Simulation summary

| Compound | Space group | Theory | Remark | Magnetic moment per atom [Bohr magnetons per atom] | observed |
|---|---|---|---|---|---|
| ThCr2Si2-type Rh2BaAs2 | - | r2SCAN | - | 0.00 | - |
| hexagonal yttrium(III) oxide | P-3m1, No. 164 | r2SCAN | - | 0.00 | - |
| rhombohedral lithium manganese germanide LiMn5Ge2 | R3m, No. 160 | PBE | - | 0.25 | - |
| monoclinic LiKSi2O5 | Cm, No. 8 | r2SCAN | - | 0.00 | - |
| rhombohedral erbium rhodium silicide ErRh2Si | R-3m, No. 166 | PBE | 4f moments left out | 0.00 | - |
| tetragonal intermetallic Ti3Mn8Al5 | I4/mmm, No. 139 | r2SCAN | - | 1.23 | - |
| hexagonal barium silver arsenide BaAgAs | P6_3/mmc, No. 194 | r2SCAN | - | 0.00 | - |
| monoclinic copper zinc iron oxide CuZnFe4O8 | Cm, No. 8 | r2SCAN+U | - | 0.00 | Cu0.5Zn0.5Fe2O4 (alloy, Fd-3m): saturation moment per atom = 0.671 μB |